{"compound": "O-site vacancy in an amorphous InGaZnO4 model cooled at 3 K/ps", "system": "168-atom sample no. 7", "method": "HSE06 + transition-state theory with r²SCAN prefactors", "remark": "a learned potential made the glass; not checked against measurements", "activation energy of the defect's diffusivity (charge +2, 100 to 400 °C) [eV]": 1.33, "log10 of the diffusivity's Arrhenius prefactor in cm²/s (charge +2, 100 to 400 °C)": -2.6}